With r2SCAN+D3(BJ)-ATM, we obtain for TaHfScO6 (P42nm, tetragonal) a static relative permittivity of 30. Calculations on As2O3 (P31c, trigonal) (at 7.5 GPa) with r2SCAN meta-GGA yield a static relative permittivity of 12. As measured, As2O3 (senarmontite type, Fd-3m) at ambient pressure has a static permittivity of 3.3. Calculations on InAgCl3Br (P1, triclinic) with r2SCAN meta-GGA yield a static relative permittivity of 6. Calculations on ZrHf3O8 (P2/m, monoclinic) with DFT (PBEsol) yield a static relative permittivity of 28.